Simulation summary

compound  system  method  remark  result
Al–O hydrolysis (cluster: Al(OH)$_{2}$(H$_{2}$O)-OAl(OH)$_{2}$(H$_{2}$O), model for: Al$_{2}$O$_{3}$, reagent and solvent: water)  3 extra explicit H2O, pure water, hydrolysis reaction  ωB97M-V/C-PCM//B3LYP-D4  this method missed its lab check; the change with temperature is unreliable; the metal has fewer neighbors than in many solids, so may react far more easily than its film; the metal may hold too few waters; ωB97M-V's barriers on metals are below measured ones; forms with a further bridge, which can be much lower, were left out  log10 of the pseudo-first-order Eyring rate constant per bond in s⁻¹ at 80 °C in pure water 8.3; log10 of the pseudo-first-order Eyring rate constant per bond in s⁻¹ at 160 °C in pure water 8.4
HF-induced scission of the B–O bond of the anionic complex [B(OH)$_{3}$-OH]⁻ in the aqueous phase  3 additional explicit water molecules, 1 M etchant, dissociative pathway  ωB97M-V/C-PCM//B3LYP-D4  this method missed its lab check; the change with temperature is unreliable  log10 of the Eyring rate constant per bond (s⁻¹) at 80 °C and 1 M etchant 8.3
reaction of HF$_{2}$⁻(aq) with the low-k SiOCH model cluster Si(CH$_{3}$)$_{2}$(OH)-CH$_{3}$ that cleaves the Si–C bond  3 extra explicit H2O, [etchant] = 1 M, direct route, no adduct  LC-ωPBE-D3(BJ)/SMD//B3LYP-D4  this method missed its lab check; the change with temperature is unreliable; B3LYP-D4 and ωB97M-V disagree, so the saddle may be misplaced  log10 of the Eyring rate constant per bond (s⁻¹) at 80 °C and 1 M etchant -14.1
Si–O bond cleavage in Si(OH)F$_{2}$-OSiH$_{3}$ (a cluster model of SiO$_{2}$) by HF$_{2}$⁻ in aqueous solution  3 added explicit waters, c(etchant) = 1 mol/L, along the associative path  r2SCAN-D4/SMD//B3LYP-D4  this method missed its lab check; the change with temperature is unreliable  log10 of the Eyring rate constant per bond (s⁻¹) at 80 °C and 1 M etchant 8.4
water-induced Si–H bond rupture in SiH(GeH$_{3}$)F–H, a cluster model for SiGe, in aqueous solution  associative mechanism, in pure water, 3 extra water molecules treated explicitly  LC-ωPBE-D3(BJ)/SMD//B3LYP-D4  this method missed its lab check; the change with temperature is unreliable  log10 of the pseudo-first-order Eyring rate constant per bond in s⁻¹ at 80 °C in pure water 0.6; log10 of the pseudo-first-order Eyring rate constant per bond in s⁻¹ at 160 °C in pure water 1.5
Si–N bond cleavage by aqueous H$_{2}$PO$_{4}$⁻ in the silicon nitride cluster model Si(NH$_{2}$)$_{2}$F-NHSiH$_{3}$  3 added explicit waters, c(etchant) = 1 mol/L, along the associative path  ωB97M-V/C-PCM//B3LYP-D4  this method missed its lab check; the change with temperature is unreliable; probably overstates the barrier, as another protonated group would leave first; rough, as its top isn't a saddle; ωB97M-V's Si-N barriers are far below those from measured etch rates  log10 of the Eyring rate constant per bond (s⁻¹) at 80 °C and 1 M etchant 4.6; log10 of the Eyring rate constant per bond (s⁻¹) at 160 °C and 1 M etchant 6.3
aqueous cleavage of the As-O bond of As(OH)2-OAs(OH)2 (a cluster model of the native oxide of a III-V compound of As) by HF with H3O⁺  1 M pre-complexed etchant, +3 explicit H2O, direct reaction, no adduct formed  PBE0-D3(BJ)/SMD//B3LYP-D4  this method missed its lab check; the change with temperature is unreliable  per-bond log10 TST rate (rate in s⁻¹) for 1 M preassociated etchant at T = 80 °C 3.5
acidic hydrolysis of SiCl$_{2}$(OH)-Cl with H$_{3}$O⁺ in aqueous solution (Si–Cl bond scission)  3 added explicit waters, c(etchant) = 1 mol/L, along the associative path  r2SCAN-D4/SMD//B3LYP-D4  this method missed its lab check; the change with temperature is unreliable; probably too high, as the hydronium must stay beside the bond  log10 of the Eyring rate constant per bond (s⁻¹) at 80 °C and 1 M etchant 0.8; log10 of the Eyring rate constant per bond (s⁻¹) at 160 °C and 1 M etchant 1.1
Ge–O hydrolysis (cluster: Ge(OH)$_{2}$F-OGe(OH)$_{3}$, model for: GeO$_{2}$, reagent and solvent: water)  associative mechanism, in pure water, 3 extra water molecules treated explicitly  LC-ωPBE-D3(BJ)/SMD//B3LYP-D4  this method missed its lab check; the change with temperature is unreliable  log10 of the pseudo-first-order Eyring rate constant per bond in s⁻¹ at 80 °C in pure water 7.9; log10 of the pseudo-first-order Eyring rate constant per bond in s⁻¹ at 160 °C in pure water 7.0
oxidation of the Si-Si linkage in SiHF$_{2}$-SiH$_{3}$ (a molecular model of silicon) in aqueous media with H$_{2}$O$_{2}$ as the oxidant  3 additional explicit water molecules, 1 M etchant, stepwise oxidation  ωB97M-V/C-PCM//B3LYP-D4  this method missed its lab check; the change with temperature is unreliable  log10 of the Eyring rate constant per bond (s⁻¹) at 80 °C and 1 M etchant 0.9
the aqueous cleavage of the Si-O bond of Si(OH)-O at a corner of the prism Si6O9, on the edge between its two triangles, whose other corners bear H (a cluster model of SiO2) by H3PO4  3 further explicit waters, etchant at 1 mol/L, associative path  ωB97M-V/C-PCM//B3LYP-D4  this method missed its lab check; the change with temperature is unreliable  log10 of the Eyring rate constant per bond (s⁻¹) at 80 °C and 1 M etchant -1.7; log10 of the Eyring rate constant per bond (s⁻¹) at 160 °C and 1 M etchant -1.0
the aqueous cleavage of the Si-Si bond of SiH2-SiH2 in the ring SiH2(SiH2)5 (a cluster model of amorphous silicon) by water  3 further explicit waters, in pure water, associative path  ωB97M-V/C-PCM//B3LYP-D4  this method missed its lab check; the change with temperature is unreliable  log10 of the pseudo-first-order Eyring rate constant per bond in s⁻¹ at 80 °C in pure water -9.9; log10 of the pseudo-first-order Eyring rate constant per bond in s⁻¹ at 160 °C in pure water -7.2
SiGe cluster model GeH$_{2}$(SiH$_{3}$)-H undergoing Ge-H oxidation by aqueous HO$_{2}$⁻  +3 explicit H2O, 1 M etchant, 1-step oxidation  DLPNO-CCSD(T)/CBS//B3LYP-D4 plus ωB97M-V/SMD solvation  this method missed its lab check; the change with temperature is unreliable; B3LYP-D4 and ωB97M-V disagree, so the saddle may be misplaced; ωB97M-V's barriers for Ge and SiGe are far above those from measured etch rates  log10 of the Eyring rate constant per bond (s⁻¹) at 80 °C and 1 M etchant -5.0
aqueous-phase scission of the silicon–germanium bond in SiH$_{2}$(GeH$_{3}$)-GeH$_{3}$ (a molecular model for SiGe) by HCl  1 M pre-complexed etchant, +3 explicit H2O, direct reaction, no adduct formed  ωB97M-V/C-PCM//B3LYP-D4  this method missed its lab check; the change with temperature is unreliable; rough, as its top isn't a saddle; ωB97M-V's barriers for Ge and SiGe are far above those from measured etch rates  per-bond log10 TST rate (rate in s⁻¹) for 1 M preassociated etchant at T = 80 °C -6.1
aqueous-phase scission of the vanadium–oxygen bond in VO(OH)$_{2}$-OVO(OH)$_{2}$ (a molecular model for V$_{2}$O$_{5}$) by HF  3 additional explicit waters, etchant concentration 1 mol/L, via initial coordination of the entering group to the metal  LC-ωPBE-D3(BJ)/SMD//B3LYP-D4  this method missed its lab check; the change with temperature is unreliable; the metal has fewer neighbors than in many solids, so may react far more easily than its film; the metal may hold too few waters; ωB97M-V's barriers on metals are below measured ones; forms with a further bridge, which can be much lower, were left out  log10 of the Eyring rate constant per bond (s⁻¹) at 80 °C and 1 M etchant 3.1
aqueous cleavage of the Si-Si bond of Si(AsH2)(SiH3)(OH)-SiH3 (a cluster model of silicon with arsenic) by F⁻  3 added explicit waters, c(etchant) = 1 mol/L, along the associative path  PBE0-D3(BJ)/SMD//B3LYP-D4  this method missed its lab check; the change with temperature is unreliable  log10 of the Eyring rate constant per bond (s⁻¹) at 80 °C and 1 M etchant 0.0
Si–Ge bond cleavage in Si(GeH$_{3}$)$_{3}$-GeH$_{3}$ (a cluster model of SiGe) by OH⁻ in aqueous solution  3 added explicit waters, c(etchant) = 1 mol/L, along the associative path  LC-ωPBE-D3(BJ)/SMD//B3LYP-D4  this method missed its lab check; the change with temperature is unreliable; ωB97M-V's barriers for Ge and SiGe are far above those from measured etch rates  log10 of the Eyring rate constant per bond (s⁻¹) at 80 °C and 1 M etchant 0.6
the aqueous cleavage of the Ge-Si bond of GeH2(SiH3)-SiH3 (a cluster model of SiGe) by HF with HCl  3 further explicit waters, etchant at 1 mol/L, its parts already together, direct path with no adduct  ωB97M-V/C-PCM//B3LYP-D4  this method missed its lab check; the change with temperature is unreliable; ωB97M-V's barriers for Ge and SiGe are far above those from measured etch rates  per-bond log10 TST rate (rate in s⁻¹) for 1 M preassociated etchant at T = 80 °C -13.7
the aqueous cleavage of the Ge-N bond of Ge(OH)3-NHGeH3 (a cluster model of germanium oxynitride) by F⁻  3 further explicit waters, etchant at 1 mol/L, associative path  PBE0-D3(BJ)/SMD//B3LYP-D4  this method missed its lab check; the change with temperature is unreliable  log10 of the Eyring rate constant per bond (s⁻¹) at 80 °C and 1 M etchant 4.2
aqueous-phase scission of the indium–nitrogen bond in In(OH)$_{2}$(H$_{2}$O)-NH$_{2}$ (a molecular model for InN) by HBr  pathway with the new ligand coordinating to the metal first, 3 additional explicit waters, preformed etchant complex at 1 mol/L  LC-ωPBE-D3(BJ)/SMD//B3LYP-D4  this method missed its lab check; the change with temperature is unreliable; the metal has fewer neighbors than in many solids, so may react far more easily than its film; the metal may hold too few waters; ωB97M-V's barriers on metals are below measured ones  per-bond log10 TST rate (rate in s⁻¹) for 1 M preassociated etchant at T = 80 °C 6.3
the aqueous cleavage of the Si-O bond of Si(OH)2-O in the ring Si(OH)2O(SiH2O)2 (a cluster model of strained SiO2) by HF2⁻  3 further explicit waters, etchant at 1 mol/L, associative path  r2SCAN-D4/SMD//B3LYP-D4  this method missed its lab check; the change with temperature is unreliable  log10 of the Eyring rate constant per bond (s⁻¹) at 80 °C and 1 M etchant 6.1
Si–O bond-breaking step in the wet etching of SiO$_{2}$ (modeled by the Si(OSiH$_{3}$)$_{3}$-OH cluster) by aqueous HF with acetic acid  associative mechanism, 3 additional explicit waters, preformed etchant complex at 1 mol/L  PBE0-D3(BJ)/SMD//B3LYP-D4  this method missed its lab check; the change with temperature is unreliable  per-bond log10 TST rate (rate in s⁻¹) for 1 M preassociated etchant at T = 80 °C 2.5
splitting of ZrF$_{3}$-OZr(OH)$_{3}$ (ZrO$_{2}$ model cluster) at the Zr–O bond by H$_{2}$O$_{2}$ (its O–O bond remaining unbroken) under aqueous conditions  3 additional explicit waters, etchant concentration 1 mol/L, via initial coordination of the entering group to the metal  LC-ωPBE-D3(BJ)/SMD//B3LYP-D4  this method missed its lab check; the change with temperature is unreliable; the metal has fewer neighbors than in many solids, so may react far more easily than its film; the metal may hold too few waters; ωB97M-V's barriers on metals are below measured ones; forms with a further bridge, which can be much lower, were left out  log10 of the Eyring rate constant per bond (s⁻¹) at 80 °C and 1 M etchant 6.4
In–As bond cleavage in In(OH)$_{2}$(H$_{2}$O)-AsH$_{2}$ (a cluster model of InAs) by HF$_{2}$⁻ in aqueous solution  3 additional explicit waters, etchant concentration 1 mol/L, via initial coordination of the entering group to the metal  ωB97M-V/C-PCM//B3LYP-D4  this method missed its lab check; the change with temperature is unreliable; the metal has fewer neighbors than in many solids, so may react far more easily than its film; the metal may hold too few waters; ωB97M-V's barriers on metals are below measured ones  log10 of the Eyring rate constant per bond (s⁻¹) at 80 °C and 1 M etchant -4.5